Calculated properties

CuFe [P4/mmm, No. 123] by DFT-PBE (remark: doubtful: it includes the strain energy of another functional's geometry) -> alloy formation energy referenced to the Fm-3m phases of iron and copper 72.20 meV per atom
L12 FeCu3 [Pm-3m] by DFT-r2SCAN (remark: not the ground state; doubtful: it includes the strain energy of another functional's geometry) -> alloy formation energy referenced to the Fm-3m phases of iron and copper 33.12 meV per atom